Computed values

Calculations on B2H6 adsorbed on amorphous SiO2 with 4.1 OH/nm² (1.45 nm² cell) with r2SCAN+rVV10 (remark: one patch of a glass that a learned potential made; the slab has a lower form) yield a nearest-neighbor distance from the molecule's B to surface H of 2.43 Å and a sum of the Bader net atomic charges over the adsorbed molecule of 0.02 e.